Crystal, Functional, Remark, Result
orthorhombic gadolinium aluminate (100) contacted by body-centered cubic lithium(110), r²SCAN+rVV10 with HSE06 band edges, this method failed a lab check: a barrier's change between two metals on one substrate; 4f levels left out, ΦBn 2.03 eV; ΦBp 4.81 eV
"crystalline IrNi/a-HfO2 stack, interfacial oxygen 2 nm⁻²", r²SCAN, a learned potential made the glass, electrode work function (WF) after interface cleavage 5.729 eV; unrelaxed work of separation 1.773 J/m2
Ge7Sn with an a-Nb0.9Hf0.1O2.45 overlayer, dielectric-dependent PBE0, a learned potential made the glass; this method failed its lab check, calculated band-gap energy of the gate insulator 5.354 eV
ruthenium aluminide (110) coating on baddeleyite-structured zirconia(001), r²SCAN+rVV10, this method failed a lab check: a work of adhesion's change between two substrates, W_sep 1.87 J/m2; Wad (capped at 2γ_metal) 1.87 J/m2; equilibrium wetting angle θeq 108 °
nickel monoaluminide (110) coating on hafnium monosilicide (210), r²SCAN+rVV10, -, W_sep 2.80 J/m2; Wad (capped at 2γ_metal) 2.80 J/m2; equilibrium wetting angle θeq 66 °; equilibrium interfacial distance d0 1.78 Å
orthorhombic magnesium germanium nitride (100) on top of zircon-type terbium arsenate (110), r²SCAN+rVV10 with HSE06 band edges, 4f levels left out, VBM of the film relative to the substrate 1.65 eV; CBM of the film relative to the substrate -0.19 eV
tin(100) coating on lithium gallate (100), r²SCAN+rVV10, -, equilibrium interfacial distance d0 2.36 Å
cubic boron phosphide (110) contacted by cubic rhodium silicide (110), r²SCAN+rVV10 with HSE06 band edges, this method failed a lab check: a barrier's change between two metals on one substrate, ΦBn 1.39 eV; ΦBp 0.56 eV